DFT results

Task: estimate the r²SCAN result for Sr2Pd2Pt2P3 (space group I-4m2, #119).
Answer: unscreened Drude plasma energy 3.25 eV, smallest principal value of unscreened ħω_p 1.86 eV, lowest plasmon energy 14.60 eV, solar absorptance of an opaque sample 50 %, T_lum (film thickness 10 nm) 33 % and width of the hyperbolic region 0.00 eV